According to r²SCAN+rVV10, C12H12Cl4N2Pt (P-1) has a mean atoms-in-molecules (AIM) charge on N of -1.36 e, a mean atoms-in-molecules (AIM) charge on H of 0.19 e, a mean atoms-in-molecules (AIM) charge on Pt of 0.59 e, a mean atoms-in-molecules (AIM) charge on C of 0.17 e and a mean atoms-in-molecules (AIM) charge on Cl of -0.55 e.
According to r²SCAN+rVV10, K3BiTe3 (P2_13) has a hydrostatic pressure coefficient of the energy gap of -37.0 meV/GPa, a calculated band gap volume deformation potential of 0.50 eV, a calculated slope of the minimum direct gap vs. ln(V/V_0) of 0.35 eV and a hydrostatic bulk modulus of 13.4 GPa.